First-principles data

Formula; Case; Method; Remark; ⁶⁷Zn NMR quadrupolar coupling parameter C_Q [MHz]; η (EFG)
low-density non-crystalline InGaZnO₄ (mass density 4.75 g/cm³); "Zn atom (bonded to 3 O; 3.60 Å from the defect) at an O vacancy holding one H (charge -1; as H on metal; the missing O was bonded to 2 In and 1 Zn; nearest metals In at 1.4 Å, In at 2.4 Å, Zn at 2.6 Å, Ga at 3.1 Å and In at 3.7 Å)"; r²SCAN; "such values missed their lab check; a learned potential made the glass; metals trap two of the electrons, and in HSE06 such forms are almost never as stable as charge +1"; 46.9; 0.71